Formula, Space group, Case, Method, Result
C3 N3 Y2 Zr4, P3m1, -, r²SCAN, volume 13.4 Å³/atom
ordered Hf0.5Zr0.5O2, P-1, -, r2SCAN+rVV10, magnetic moment 0.00 μB/atom
Ag1 F3, C2/c, -, HSE, theoretical band gap 1.90 eV
C6H12P6O2N8Cl6, P-1, -, HSE, theoretical least direct gap 5.56 eV
Mg9 Ni7 Sn8, F-43m, (110) surface, RPBE, adsorption energy of H by RPBE -0.42 eV
Co2 Nd2 O12 Si3 Sr1, I41/acd, -, r2SCAN+U, bulk modulus 157 GPa
Al7 Ga1 La7 O24 Pb1, P1, -, r2SCANh, density 6.90 g/cm³
Au3 Mg1, I4/mmm, -, r²SCAN, density 14.76 g/cm³; energy above competing phases 7 meV/atom; cohesive energy 3.40 eV/atom; states at Fermi level 0.28 per eV per atom
H1 S2 Sc1, I41md, (001) surface, r²SCAN, surface energy 0.49 J/m2
In1 S2 Sc1, P63/mmc, -, HSE, formation energy -1.46 eV/atom
Os4GeSi3, R3, -, r²SCAN, electronic permittivity by r2SCAN 21.76
Al1 Mn1 Pt1, P63/mmc, -, r²SCAN, formation energy -0.83 eV/atom